Calculated properties

| Formula | Space group | System | Theory | Remark | Result |
|---|---|---|---|---|---|
| Sn₂Ge₂BSi₇ | P1, triclinic | close pair | r2SCAN-L | doubtful: it includes the strain energy of another functional's geometry | binding energy Eb of the defect pair (negative for attraction) 0.819 eV |
| Cu₂ZnSnO₄ | Pmm2, orthorhombic | Ga dopant on a Zn site (Ga_Zn), 1 in 4 | r2SCAN+D3(BJ) | - | substitution energy -0.48 eV |
| (110)-oriented V₂MoSi surface | Ama2, orthorhombic | 5.8 Å film | hybrid DFT (HSE06) | - | workfunction 4.06 eV |
| La₂AuAl₇ | P4mm, tetragonal | neutral La vacancy (V_La) (next to 16 Al), 40-atom cell, from the pure elements | MS-PBEl | doubtful: it includes the strain energy of another functional's geometry | formation energy 3.60 eV |